First-principles data

According to r2SCAN, tetragonal CoNb6 [I4/mmm] (ε_[001] = +1.5%, uniaxial) has a cell length a of 3.234 Å, a lattice constant c of 22.65 Å, a calculated density of 8.642 g/cm3, an average nearest-neighbor distance ⟨dNN⟩ of 2.775 Å, a shortest Co–neighbor distance in the first coordination shell of 2.717 Å and a distance from cobalt to the furthest atom in its first coordination sphere of 2.717 Å.